hexagonal V$_2$IrC (P6$_3$/mmc); r²SCAN; spectral extent of optical hyperbolicity: 0.00 eV; interband ε$_2$ averaged over 800–2500 nm: 48